AgGeSiP3 (0 1 0) surface (space group No. 8), 5.6 Å film / r²SCAN+SOC / work function Φ 5.39 eV
Te (0 0 1) surface (space group No. 221), 9.5 Å film / OFR2 (remark: doubtful) / work function Φ 4.37 eV; vs expt.: Te (P3121): work function = 4.8 eV (approximate value)
RhRuCaC2 (1 0 0) surface (space group No. 119), 14.8 Å film / DFT-PBEsol / work function Φ 4.84 eV
MoZn3 (space group P63/mmc), (0001) surface, 11.1 Å film / r²SCAN+D3(BJ)-ATM / work function Φ 4.57 eV
Al4CuNi (10-10) surface (space group No. 164), 7.3 Å film / DFT-r2SCAN / work function Φ 4.32 eV
Y3Co (space group Pnma), (100) surface, 6.9 Å film / DFT-r2SCAN / work function Φ 2.50 eV
Ag4Al7 (space group C2/m), (001) surface, 13.1 Å film / DFT-PBEsol / work function Φ 4.31 eV
Pd2AuZn, (110) film, about 9 Å thick, with Ag for the outermost Au / DFT-r2SCAN / work function Φ 4.67 eV